[G₀W₀@r2SCAN] HfZrC2 (P4/mmm): τe at 2 eV (G₀W₀) = 17.91 fs, single-shot GW inelastic MFP of excited electrons at 2 eV = 17.5 nm, single-shot GW inelastic MFP of excited electrons at 5 eV = 3.2 nm, hot-hole lifetime at 2 eV (G0W0) = 13.4 fs, G0W0 hole inelastic mean free path at 2 eV = 6.4 nm
[r2SCAN meta-GGA] rhombohedral intermetallic Mn₆Fe₇ (R3̄m), (011̄2)-oriented surface: work function Φ = 4.18 eV
[r2SCAN meta-GGA] orthorhombic lanthanum telluride La₄Te₃ (Cmmm): total magnetic moment per atom = 0.00 Bohr magnetons per atom
[HSE06 hybrid DFT] monoclinic CaNdMgTaO₆ (Pc): ρ_calc = 6.64 g cm⁻³, energy above the lowest-energy combination of other phases = -16 meV per atom
[r2SCAN meta-GGA] orthorhombic Ti₄GeN₂ (Cmcm): lowest principal resistivity ρ_min at room temperature (phonon scattering only) = 27.24 μΩ·cm
[r2SCAN meta-GGA] ZrSi2-type HfSi₂: heat of formation = -0.56 eV per atom
[vdW-DF-cx] rhombohedral intermetallic Hf₂AuAl₃ (R3̄m): heat of formation = -0.54 eV per atom
[r2SCAN meta-GGA] tetragonal scandium molybdenum oxide Sc₂MoO₆ (P4₂/mnm): shear modulus of elasticity = 89 GPa, modulus of elasticity = 233 GPa
[HSE06 hybrid DFT] orthorhombic zinc iron chromium oxide ZnFeCrO₄ (Imma): theoretical VBM–CBM gap = 2.63 eV
[HSE06 hybrid DFT] perovskite LaLuO₃: lattice thermal conductivity along the most conductive direction at room temperature from the Boltzmann transport equation with HSE06 = 2.43 W/(m K)
[HSE06 hybrid DFT] double perovskite LiLa₂SbO₆: total magnetic moment per atom = 0.00 Bohr magnetons per atom
[r2SCAN meta-GGA] MgCo2O4 (Fd-3m): ρ_calc = 5.19 g cm⁻³, energy above the lowest-energy combination of other phases = -36 meV per atom, atomisation energy per atom = 5.03 eV per atom
[Boltzmann equation in r2SCAN] tetragonal scandium uranium oxide Sc₂UO₆ (P4₂/mnm): r2SCAN BTE coherent share of κ_lat at room temperature = 5.21 %, κph anisotropy ratio (max/min, 300 K, r2SCAN-BTE) = 1.05, lowest directional κL at room temperature (r2SCAN, phonon BTE) = 8.52 W/(m K), mean fractional phonon linewidth ⟨Γ/ω⟩ at room temperature from r²SCAN = 1.8 %, lattice thermal conductivity (κxx + κyy + κzz)/3 at room temperature in r2SCAN = 8.82 W/(m K)
[r2SCAN meta-GGA] Zr6MnTe2 (P-62m): total magnetic moment per atom = 0.26 Bohr magnetons per atom
[linear response in r2SCAN] tetragonal copper cadmium selenide CuCd₄Se₅ (I4̄): total EPC strength = 0.22
[full matrix elements in PBEsol, on HSE06's bands] Nd2O2(O2) (C2/m): electron mobility μe (full matrix elements) = 27 cm²/(V s)